Formula, Symmetry, Case, Theory, Calculated gap between filled and empty levels [eV]
Al6Ge5 (aluminum germanide), R-3c, "silver on the germanium site (6-fold site), substitution level 1/20", r2SCAN+rVV10+SOC, 0.000